Compound  Symmetry  Functional  Modulus of rigidity [GPa]  Modulus of elasticity in tension [GPa]
nickel carbodiimide  R-3m  r2SCAN+rVV10  45  122
HfSi29N40  Pm  DFT-r2SCAN  122  315
Sc2Mo  P4/nmm  DFT-r2SCAN  45  115
Na15Ge4  I-43d  DFT-r2SCAN  9  22